DFT results

Q: What does DFT (PBE) give for TiIrO4 (#47) (+1% axial strain in the [010] direction)?
A: The longest center-to-vertex distance in the O coordination polyhedron is 2.016 angstrom and the average transverse strain is -0.153 %.